Computed values

Task: estimate the r²SCAN+U result for the rubidium calcium plutonium chloride RbCa₂PuCl₈ (space group #10).
Answer: EFG V_zz (Rb) -2.24 ×10²¹ V/m², Rb quadrupolar asymmetry parameter η_Q 0.87, modulus of the rubidium nuclear quadrupole coupling e²Qq/h 7.21 MHz, frequency of the uppermost Rb NQR line 4.04 MHz, EFG V_zz (Ca) 1.44 ×10²¹ V/m² and Ca quadrupolar asymmetry parameter η_Q 0.57